Within r2SCAN on HSE06 geometries, N on O's site next to interstitial H in HfO2 in Pca21 (charge +1, spin 1/2, on the O site with 3 Hf at a mean 2.10 Å, about C1 symmetry, nucleus: Hf with 6 O at 2.03 to 2.25 Å and 1 N at 2.22 Å, 2.22 Å from the atom with the most spin) (remark: this charge is never the stable one; the electron may be partly the host's own; the isotropic part lacks core polarization) is found to have an isotropic hyperfine coupling constant of ¹⁷⁷Hf of -8.34 MHz and a ¹⁷⁷Hf anisotropic hyperfine parameter b (A∥ = a + 2b) of 0.76 MHz.

The C–Al complex (C_O–Al_Hf) in HfZrO4 in #7 (polar orthorhombic phase, Hf and Zr in alternate (001) planes, charge 0, spin 1/2, on the O site with 2 Hf and 1 Zr at a mean 2.11 Å, about C1 symmetry, nucleus: Hf with 7 O at 2.09 to 2.28 Å, 3.11 Å from the atom with the most spin) was studied in PBEsol on HSE06 geometries (remark: the isotropic part lacks core polarization), where its isotropic hyperfine coupling constant of ¹⁷⁷Hf equals 27.1 MHz and its ¹⁷⁷Hf anisotropic hyperfine parameter b (A∥ = a + 2b) equals 1.36 MHz.